{"formula": "MoCl5* → MoCl4* + Cl* on Mo-precovered, Si-terminated tetragonal MoSi2(112) (19.4 Mo/nm²)", "case": "surface cell area 1.24 nm²", "xc": "harmonic transition-state theory on r2SCAN+rVV10//rev-vdW-DF2", "remark": "the same calculation in rev-vdW-DF2 missed its lab check on clean surfaces' barriers; an adsorbed state may be short-lived; it may split as it lands; the surface itself rearranges; the layer rearranges into a lower form than its reference; the saddle has no imaginary mode on a rigid slab; further bonds break past the saddle", "log10 of the backward rate constant in s⁻¹ (300 °C, per site at unit coverages)": -6.9}
{"formula": "Co(CO)3(NO)* fragmentation step giving Co(CO)2(NO)* + CO* on a CoSi2(110) slab with an Co/Si mixed termination", "xc": "harmonic transition-state theory on RPBE//rev-vdW-DF2", "remark": "the barrier may be far too high, as the path may not begin at the reactant's lowest pose; it probably has a faster way to split; the saddle is mainly another motion than the bond's breaking", "log10 of the backward rate constant in s⁻¹ (300 °C, per site at unit coverages)": 0.7, "log10 of the reaction probability per collision from the gas (300 °C)": -4.2}
{"formula": "SiH3CH3* dissociation into SiH2CH3* and H* on Si-terminated Mo3Si(110) with 17.7 preadsorbed F atoms per nm²", "case": "surface cell area 1.35 nm²", "xc": "harmonic transition-state theory on optB88-vdW//rev-vdW-DF2", "remark": "the same calculation in rev-vdW-DF2 missed its lab check on clean surfaces' barriers; the surface itself rearranges; the layer rearranges into a higher form than its reference, and a lower one may exist; an adsorbed state may be short-lived", "log10 of the backward rate constant in s⁻¹ (300 °C, per site at unit coverages)": 2.8}